First-principles data

YPd2Al2 (P4/nmm)
functional: DFT-r2SCAN
position of the reflectivity dip: 390 nm
R at the reflectance dip: 25 %